First-principles data

Compound & Symmetry & Case & Method & Remark & Result \\
\hline
V$_{8}$BaO$_{21}$ & P$\bar{1}$ & - & py-sc-fermi, on r2SCAN's energies with HSE06's band edges & perhaps far too low & log10 of the free holes per cm³ at 700 K 3.4 \\
AlBe$_{2}$AgO$_{4}$ & P$\bar{3}$m1 & put: acceptor, on: anion, density: 19, kelvin: 700, level: hse06-edges & py-sc-fermi, on r2SCAN+rVV10's energies with HSE06's band edges & - & log10 of the free holes per cm³ at 700 K 11.4; Fermi level at 700 K, above the valence-band top 1.34 eV \\
BaO & P6$_{3}$/mmc & put: acceptor, on: cation, density: 19, kelvin: 700, level: hse06-edges & py-sc-fermi, on r2SCAN's energies with HSE06's band edges & - & log10 of the free holes per cm³ at 700 K 16.0; Fermi level at 700 K, above the valence-band top 0.67 eV \\
ZnMg$_{3}$O$_{4}$ & Pm$\bar{3}$m & put: acceptor, on: cation, density: 19, kelvin: 700, level: hse06-edges & py-sc-fermi, on r2SCAN's energies with HSE06's band edges & - & log10 of the free holes per cm³ at 700 K 19.0; Fermi level at 700 K, above the valence-band top 0.30 eV \\